Computed values

Compound, Symmetry, Theory, Result
In (indium metal), "I4/mmm, No. 139", HSE06 hybrid DFT, electronic density of states near the Fermi level (within about 0.4 eV) 0.454 states/eV per atom; highest zone-center phonon frequency of the computed cell 111.8 1/cm
HfN6Nb3Ta2, "P-6m2, No. 187", r2SCAN+SOC, electronic density of states near the Fermi level (within about 0.4 eV) 0.211 states/eV per atom
HfSTe5TiZr, "P1, No. 1", HSE06+D3(BJ), electronic density of states near the Fermi level (within about 0.4 eV) 0.227 states/eV per atom; enthalpy of mixing ΔH_mix from the P312 end members HfZrTiS6 and HfZrTiTe6 19.45 meV per atom
NbS8Sn3, "P-3m1, No. 164", DFT (PBEsol), electronic density of states near the Fermi level (within about 0.4 eV) 0.298 states/eV per atom